DFT results

## gaseous AlCl2(OSiH3), name: dichloro(siloxo)aluminium
ωB97M-V//ωB97X-D3(BJ) results
Al 3s character of the added electron's orbital in the geometry-optimised anion: 36 %
Al 3p character of the added electron's orbital in the geometry-optimised anion: 32 %
Cl 3p character of the added electron's orbital in the geometry-optimised anion: 17 %
excess-electron MO fraction outside the free atoms' occupied AO shells (optimized anion): 8 %
rms radius of the added electron's orbital at the anion equilibrium geometry: 2.0 Å